First-principles data

* O vacancy with added NH near the a-HfO<sub>2</sub>/a-In<sub>2</sub>O<sub>3</sub> interface, 5.4 Å into the a-HfO<sub>2</sub> from interface 1: HISS (remark: one site in one model; the passivant doesn't stay bonded at the defect; a nearby site is lower; a lower state of another sort isn't counted; includes a wider rearrangement of the stack; the same calculation in HSE06 missed its lab check) (+4/+2) charge transition level above the a-In<sub>2</sub>O<sub>3</sub> VBM 1.86 eV, (+2/0) charge transition level above the a-In<sub>2</sub>O<sub>3</sub> VBM 2.01 eV